With r2SCAN+rVV10, we obtain for the (0 0 1) face of Zr$_{4}$GaP (space group P4/mcc, No. 124) a surface energy per unit area of 2.15 J/m^2.

Calculations on MgMnF$_{5}$ (space group P-1, No. 2) with r2SCAN+rVV10 yield a maximum local magnetic moment of 3.22 μB, a saturation magnetisation μ_0M_s of 0.00 T and an energy of the lowest non-ferromagnetic order relative to the ferromagnetic state of -16 meV per magnetic atom.

With DFT (PBEsol), we obtain for Hf$_{6}$C$_{5}$N (space group C2/m, No. 12) a ΔE$_{f}$ of -1.18 eV atom⁻¹.

Calculations on the (1 1 0) face of Pd$_{5}$Si (space group C2/m, No. 12) with r2SCAN meta-GGA yield a surface energy per unit area of 1.48 J/m^2.

With r2SCAN+rVV10, we obtain for the (0 1 0) face of Cu$_{16}$Hg$_{8}$AuSi$_{7}$Te$_{24}$S$_{8}$ (space group P1, No. 1) a surface energy per unit area of 0.45 J/m^2.

With r2SCAN meta-GGA, we obtain for γ-TeO$_{2}$ an electron self-trapping energy of 0.62 eV and a self-trapped electron level depth of 2.09 eV.

Calculations on the (1 0 1) face of Cu$_{2}$Au$_{6}$Ga (space group P4$_{2}$/mnm, No. 136) with r2SCAN meta-GGA yield a WF of 4.73 eV.

With DFT-LDA, we obtain for the (221) surface of La2Rh2Cd (space group P4/mbm) a surface energy per unit area of 1.12 J/m^2.

Calculations on the (0 0 1) face of Co$_{5}$Ga$_{6}$ (space group Immm, No. 71) with r2SCAN meta-GGA (remark: on (001), O next to Co and Ga, H to Co) yield a r2SCAN dissociative adsorption energy of H$_{2}$O (adjacent fragments) of -0.29 eV.

With r2SCAN+U, we obtain for KV$_{3}$O$_{7}$ (space group Pmmn, No. 59) a V/N of 14.6 Å^3/atom.

Calculations on LaIr$_{2}$Ga$_{2}$ (space group P4/nmm, No. 129) with DFT (PBEsol) yield a ΔE$_{f}$ of -0.71 eV atom⁻¹.

With HSE06 hybrid DFT, we obtain for Zn$_{3}$Mn$_{9}$O$_{16}$ (space group P-4m2, No. 115) (remark: the magnetic order is undecided) a maximum local magnetic moment of 4.05 μB, a saturation magnetisation μ_0M_s of 0.19 T and an energy of the lowest non-ferromagnetic order relative to the ferromagnetic state of -55 meV per magnetic atom.

Calculations on Sc$_{3}$Ru$_{2}$Zn (space group P4/mmm, No. 123) with revTPSS yield a theoretical energy gap of 0.00 eV.

With r2SCAN+U+rVV10, we obtain for alpha-Cu3V2O8 (space group P-1) a ΔE$_{f}$ of -1.62 eV atom⁻¹.

With r2SCAN+rVV10, we obtain for the (0001) face of InSiSe$_{3}$ (space group P-31m, No. 162) an electron affinity (semilocal DFT) of 4.83 eV and an ionization potential (semilocal DFT) of 6.08 eV.

Calculations on Ba$_{2}$CeMnO$_{5}$ (space group Imma, No. 74) (ion: O, by: vacancy, directions: 1) with r2SCAN+U (on a learned potential's structures, which DFT didn't relax again where its forces were small, with any size correction from that potential's own relaxations) (remark: here with no correction for the supercell's size) yield a V_O hopping barrier E$_{mig}$ for the easiest percolating pathway of 0.80 eV.

Calculations on SrRh$_{2}$Ge$_{2}$ (space group I4/mmm, No. 139) with r2SCAN meta-GGA yield a magnetic moment of 0.00 μB per atom.

With r2SCAN meta-GGA, we obtain for the (01-12) face of Ti$_{3}$MoIr$_{2}$ (space group P-3m1, No. 164) a surface energy per unit area of 3.11 J/m^2.

With r2SCAN meta-GGA, we obtain for Y$_{2}$Ru$_{5}$Ga$_{9}$ (space group I4/mmm, No. 139) a volumetric mass density of 8.64 g/cm3, an energy above the convex hull of competing phases of -32 meV per atom, a cohesive energy of 4.65 eV atom⁻¹ and a density of states at the Fermi energy of 0.18 per eV per atom.

Calculations on TmAuSn (space group F-43m, No. 216) with r2SCAN meta-GGA (remark: 4f moments left out) yield a magnetic moment of 0.00 μB per atom.

With r2SCAN meta-GGA, we obtain for TmZr3 (space group P63/mmc) an incompressibility of 80 GPa.

With r2SCAN+rVV10, we obtain for Ag$_{7}$NiSb$_{8}$S$_{8}$ (space group P1, No. 1) a volumetric mass density of 5.52 g/cm3, an energy above the convex hull of competing phases of 101 meV per atom and a cohesive energy of 3.19 eV atom⁻¹.

With the study of a defect (r2SCAN, against HSE06's band edges), we obtain for $\mathrm{B_{Si}}$ in MgCdSi$_{2}$P$_{4}$ (space group I-4, No. 82) a ΔE$_{f}$ of the defect at midgap under optimal growth conditions for its formation of 1.52 eV.

Calculations on the (100) surface of Cu4Al (space group P213) with r2SCAN meta-GGA yield a surface energy per unit area of 1.81 J/m^2.

Calculations on Ag$_{2}$HgSiS$_{4}$ (space group I-42m, No. 121) with r2SCAN meta-GGA yield a G of 17 GPa and a Young modulus of 46 GPa.

With RPBE, we obtain for the (0 1 1) face of MnP-type RuP a RPBE E$_{ad}$(OH) of -0.06 eV, a RPBE E$_{ad}$(COOH) of -0.31 eV and a RPBE adsorption energy difference (OH minus COOH) of 0.25 eV.

With r2SCAN+D4, we obtain for orthorhombic SiAs2 (space group Pbam) a G of 17 GPa and a Young modulus of 41 GPa.

With r2SCAN+U, we obtain for Mn$_{16}$TeO$_{31}$ (space group Cm, No. 8) a ΔE$_{f}$ of -1.74 eV atom⁻¹.

With PBE0, we obtain for Sr$_{24}$Ca$_{7}$ZnO$_{32}$ (space group R3m, No. 160) a volumetric mass density of 4.68 g/cm3 and an energy above the convex hull of competing phases of 44 meV per atom.

With r2SCAN+U, we obtain for Mn(NO3)2 (space group Pa-3) a maximum local magnetic moment of 4.33 μB, a saturation magnetisation μ_0M_s of 0.00 T and an energy of the lowest non-ferromagnetic order relative to the ferromagnetic state of -1 meV per magnetic atom.

With r2SCAN meta-GGA, we obtain for Ce$_{3}$AsS$_{3}$ (space group P2$_{1}$3, No. 198) (remark: the magnetic order is undecided) a magnetic moment of 0.43 μB per atom.

With r2SCAN+D4, we obtain for Pt$_{2}$S$_{3}$ (space group R-3m, No. 166) an incompressibility of 55 GPa.